B2 CoFe [Pm-3m], +1.2% biaxial strain in the (110) plane / HISS (remark: without LO-TO splitting) / ω_max(Γ): 287 cm⁻¹
Au3Sn6BiSb2 [C2/m, no. 12] / PET-OMat-S (machine-learned potential) / bulk modulus K: 57 GPa
ScInO2ClBr [Pmm2, no. 25] / rVV10 / cell volume per atom: 20.3 Å3/atom
ordered Hf0.2Zr0.8 [Immm, no. 71] / DFT (PBEsol) (remark: doubtful: the cells may differ in a second way, such as a distortion that only some of them made, so their differences needn't come from the stated change) / lowest zone-center optical phonon frequency (negative if imaginary): 73.89 cm⁻¹
VNi2Ag [P4/mmm, no. 123] / RPA@r2SCAN / formation energy per atom: 0.02 eV/atom
V4WRu [P4/mmm, no. 123] / TPSS / formation energy per atom: -0.22 eV/atom
NbLiCu4 [F-43m], on the lattice of NbPdCu4 / DFT (r2SCAN) / theoretical Eg: 0.00 eV
Pb4Bi2O [I4/mmm, no. 139] / DFT (PBEsol) / cell volume per atom: 28.5 Å3/atom
Sr4Sb2O [I4mm, no. 107], +2.4% biaxial strain in the (001) plane / DFT (r2SCAN) / lattice parameter a: 5.094 Å / c-axis lattice parameter: 17.07 Å / density: 4.574 g/cm^3 / avg. NN distance rNN: 2.861 Å / shortest Sr–neighbor distance in the first coordination shell: 2.547 Å / largest Sr–ligand distance in the first coordination shell: 3.822 Å
LaYBi2 [R-3m, no. 166], +1% biaxial strain in the (10-10) plane / HSE12 / lowest zone-center optical phonon frequency (negative if imaginary): 82.20 cm⁻¹
Ti2Al [I4/mcm] / PET-MAD-S 1.6 (machine-learned potential) / cell volume per atom: 17.0 Å3/atom
PdIn [Pm-3m, no. 221] / GAM / cell volume per atom: 18.4 Å3/atom